| compound | system | method | remark | areal number density of film Ga to electrode C contacts [per nm²] | d_min(Ga_film–C_electrode) [Å] | average length of interfacial contacts between Ga atoms of the film and C atoms of the electrode [Å] | areal number density of film Sc to electrode C contacts [per nm²] | d_min(Sc_film–C_electrode) [Å] | average length of interfacial contacts between Sc atoms of the film and C atoms of the electrode [Å] |
|---|---|---|---|---|---|---|---|---|---|
| a shorted capacitor of wurtzite Ga0.67Sc0.33N (0001) between C-ended TaC(111) electrodes | 8 cation planes thick, ordered alloy with zigzag chains of the rarer cation, rock-salt TaC strained to fit the film, abrupt single-domain model, at the interface that the polarization points toward | r2SCAN+rVV10 | not checked against measurements | 7.0 | 2.04 | 2.04 | 3.5 | 2.22 | 2.22 |